Task: estimate the r2SCAN+U result for Li4Ge9O20 (I41/a).
Answer: elastic shear modulus 44.3 GPa and Young's modulus E 107 GPa

Q: What does DFT (PBEsol) give for Mn2MgLiGeAs (P4mm)?
A: The volume per atom is 15 Å³/atom.